DFT results

[r2SCAN] yttrium arsenide on an In₂AsP (001) substrate: interfacial energy σ = 0.81 J/m²